First-principles data

LDA run on Mo2SeS3 in Cm, #8, 2D sheet, 1 monolayer finished: valence band maximum below the vacuum level = 5.83 eV